Computed values

At the optB88-vdW level, titanium molybdenum nitride (Ti5MoN6) in P-62m (at the lattice parameters of W5MoN6) shows a total magnetic moment per atom of 0.25 μ_B/atom. At the HSE12s level, PrHI2 in P63/mmc shows a total magnetic moment per atom of 0.50 μ_B/atom. At the DFT (PBEsol) level, Li2MoOF5 in Cm shows a total magnetic moment per atom of 0.11 μ_B/atom. At the r2SCAN meta-GGA level, strontium chromium carbide (SrCr2C2) in I4/mmm shows a total magnetic moment per atom of 0.79 μ_B/atom. According to MS0, LaMnAsO6 in P312 has a total magnetic moment per atom of 0.33 μ_B/atom. At the DFT (PBEsol) level, manganese iron zinc nitride (MnFe2ZnN) in P4/mmm ((110) plane strained biaxially by +2%) shows a total magnetic moment per atom of 0.78 μ_B/atom. At the r2SCAN meta-GGA level, barium chromium fluoride (BaCrF6) in R-3m shows a total magnetic moment per atom of 0.25 μ_B/atom. At the PBEsol+SOC level, Mg2RuPtCu4 in I4/mmm shows a total magnetic moment per atom of 0.04 μ_B/atom. According to LDA (VWN), vanadium selenide (VSe2) in P63/mmc (at the lattice parameters of VS2) has a total magnetic moment per atom of 0.00 μ_B/atom. According to r2SCAN meta-GGA, the Mo-Mn-Al compound MoMn2Al in Fm-3m (remark: doubtful) has a total magnetic moment per atom of 1.33 μ_B/atom. According to HSE06 hybrid DFT, the W-Co-Al-Cu compound W2Co6AlCu3 in I4mm (remark: doubtful: the cell isn't fully relaxed) has a total magnetic moment per atom of 0.88 μ_B/atom. According to AM05, the Cr-Fe-Pd-Au compound CrFePd8Au2 in Fmmm (remark: not the ground state) has a total magnetic moment per atom of 0.60 μ_B/atom.